Computed values

HSEsol gives ordered Rb0.5K0.5C [Pmm2, #25] (remark: doubtful: it includes the strain energy of another functional's geometry) a total energy with respect to the Pmmn-ordered phase of 32.52 meV/atom.